Calculated properties

ZnAg2Sc4Mg [R-3m, No. 166]; r²SCAN+D3(BJ); cell volume per atom 19.8 Å3/atom
SnCu2Zr [P63/mmc, No. 194]; PET-OMat-S (machine-learned potential); cell volume per atom 17.1 Å3/atom